{"formula": "gaseous WClBr2", "case": "name: dibromochlorotungsten", "xc": "ωB97X-D3(BJ)", "harmonic wavenumber (mode 1 of 6 in ascending order) [cm-1]": 58, "harmonic wavenumber (mode 2 of 6 in ascending order) [cm-1]": 64, "harmonic wavenumber (mode 3 of 6 in ascending order) [cm-1]": 85, "harmonic wavenumber (mode 4 of 6 in ascending order) [cm-1]": 271, "harmonic wavenumber (mode 5 of 6 in ascending order) [cm-1]": 309, "harmonic wavenumber (mode 6 of 6 in ascending order) [cm-1]": 422}
{"formula": "the 180° domain wall on (31-40) in wurtzite ZnS", "case": "an IDB* with a kink every 3½ cells, whose step moves those kinks", "xc": "LDA on r2SCAN+rVV10 geometries", "remark": "not checked against measurements", "wall energy [mJ/m²]": 199.9, "barrier for the whole wall to move one step [mJ/m²]": 72.2}
{"formula": "In vacancy with 2 added H atoms near the amorphous HfO2/amorphous In3GaZn2O8 interface", "case": "3.2 Å into the amorphous In3GaZn2O8 from interface 1", "xc": "r²SCAN", "remark": "one site in one model; one charge is only metastable; the glass itself may hold the carrier; the passivant doesn't stay bonded at the defect; includes a wider rearrangement of the stack; the same calculation in HSE06 missed its lab check", "transition level above valence band of amorphous In3GaZn2O8 (+2/+1) [eV]": -0.29}
{"formula": "methylated amorphous SiO2 (a model of SiOCH), with 2.8 Si-CH3 and 1.4 OH per nm², carrying the product of O-H* + Ru(C6H6)(chd) → O-Ru(C6H6)(chd·H)*", "case": "H2 adsorbed, 1.45 nm² cell", "xc": "optB88-vdW//r2SCAN+rVV10", "remark": "not checked against measurements; one patch of a glass that a learned potential made; the slab may have a lower form", "molecular adsorption energy (negative if bound) [eV]": -0.10}
{"formula": "MnP-type RhSi(011) slab with one Ge-for-Si substitution 1.4 Å from its Si-terminated surface", "case": "axes b < a < c", "xc": "rev-vdW-DF2", "height of Ge above the clean surface's top atoms [Å]": -1.37, "displacement of Ge from the lattice site [Å]": 0.06, "distance from Ge to the nearest Rh [Å]": 2.43, "distance from Ge to the nearest Si [Å]": 2.56, "Bader charge of Ge [e]": 0.34, "largest displacement of a host atom [Å]": 0.11}
{"formula": "gaseous IrHCl2", "xc": "ωB97M(2)//PBE0-D3(BJ)", "energy of the broken-symmetry singlet relative to the triplet [kJ/mol]": 19.9}
{"formula": "amorphous InGaZnO4", "case": "In atom (bonded to 6 O; 2.94 Å from the defect) at interstitial H (charge +1; as a hydroxyl; nearest metals Ga at 2.3 Å, In at 2.6 Å, Ga at 2.6 Å, Zn at 2.7 Å and Ga at 2.9 Å)", "xc": "r²SCAN", "remark": "not checked against measurements; a learned potential made the glass; without the cell's charged background, about 0.2 eV higher per unit of positive charge; with the core hole its sign may differ", "initial-state In 1s binding-energy shift (relative to its element's mean in the defect-free film) [eV]": 0.20, "initial-state In 1s binding-energy shift (relative to the same atom without the defect) [eV]": 0.15}
{"formula": "the product complex of the gas-phase protolysis CoCp2 + HCl → CoCpCl + CpH", "case": "doublet", "xc": "ωB97X-D3(BJ)", "entropy at 298 K and 1 bar relative to the separated reactants [J/(mol K)]": -132.3, "total Hirshfeld charge on the first reactant's atoms [e]": 0.26, "net spin population on the first reactant's atoms": 0.97}